First-principles data

r2SCAN predicts that Iᵢ in AlOs (Pm3̄m) (minimum-energy configuration, I_Al plus kicked-out Al, I coordination 8 Os + 7 Al, off-lattice host Al) has an I vibrational energy ħω (lowest of three modes, frozen host lattice) of 22 meV, an energy quantum of the second-highest of the three localised iodine vibrations with the host held fixed of 25 meV and an energy of the highest of the three local vibrational modes of I in a frozen host lattice of 27 meV.
r2SCAN predicts that I migration by the interstitial mechanism in TiAl3 (I4/mmm) (at rest I takes a site of Al and pushes that atom out, at the highest saddle for diffusion within the (001) plane, I next to 5 Al and 3 Ti, host Al displaced off the lattice sites) has a vibrational quantum of I for the lower of two modes orthogonal to the reaction coordinate (rigid host) of 20 meV and an upper local-mode energy ħω_⊥ of iodine transverse to the path (frozen host) of 20 meV.
r2SCAN gives Iᵢ in Pt (platinum) (Fm3̄m) (iodine in its most stable position, adjacent to 9 Pt, with off-site displacement of host Pt) (remark: run without spin, though r2SCAN would give the crystal moments) an I vibrational energy ħω (lowest of three modes, frozen host lattice) of 19 meV, an energy quantum of the second-highest of the three localised iodine vibrations with the host held fixed of 19 meV and an energy of the highest of the three local vibrational modes of I in a frozen host lattice of 29 meV.